Calculated properties

Q: What does r²SCAN give for Ga2O3 [R-3] (at 9 GPa)?
A: The lowest Γ-point phonon frequency excluding acoustic modes (imaginary reported as negative) is 141.0 cm⁻¹, the average electronic part of the relative permittivity is 3.795 and the long-wavelength refractive index n$_{∞}$ averaged over polarisation directions is 1.948.
Experiment gives Ga2O3 (C2/m) at ambient pressure a refractive index of 1.92 (at 589 nm). Experiment gives Ga2O3 (β, C2/m) at ambient pressure an electronic permittivity of 3.57.

Task: estimate the GGA-PBEsol result for tetragonal Mn$_{2}$Mo [#139].
Answer: lowest Γ-point phonon frequency excluding acoustic modes (imaginary reported as negative) 174.5 cm⁻¹

Task: estimate the HISS result for tetragonal AlYSn$_{2}$ [#139].
Answer: lowest Γ-point phonon frequency excluding acoustic modes (imaginary reported as negative) 56.75 cm⁻¹

Q: What does r²SCAN give for cubic antiperovskite Ca$_{3}$GeO (+0.75% strain applied along the [001] axis)?
A: The lowest Γ-point phonon frequency excluding acoustic modes (imaginary reported as negative) is 91.08 cm⁻¹.

Q: What does HSE06+D3(BJ) give for monoclinic AuBrCl [#11]?
A: The lowest Γ-point phonon frequency excluding acoustic modes (imaginary reported as negative) is 16.40 cm⁻¹.

Q: What does GGA-PBEsol give for tetragonal GeZr$_{3}$O$_{8}$ [#121]?
A: The lowest Γ-point phonon frequency excluding acoustic modes (imaginary reported as negative) is 135.2 cm⁻¹, the mean κ$_{lat}$ (T = 300 K) is 4.404 W/m·K, the lattice thermal conductivity perpendicular to the c axis at 300 K is 4.597 W/m·K and the Tr(κ$_{L}$)/3 at 300 K with zero isotopic mass variance is 4.431 W/m·K.

Q: What does r²SCAN give for monoclinic RbCdIrBr$_{4}$Cl$_{2}$ [#5] ((100) in-plane biaxial strain of +1.2%)?
A: The lowest Γ-point phonon frequency excluding acoustic modes (imaginary reported as negative) is 36.08 cm⁻¹, the average electronic part of the relative permittivity is 3.242 and the long-wavelength refractive index n$_{∞}$ averaged over polarisation directions is 1.801.

Task: estimate the GGA-PBEsol result for Cu2Sn [Fm-3m].
Answer: lowest Γ-point phonon frequency excluding acoustic modes (imaginary reported as negative) 123.8 cm⁻¹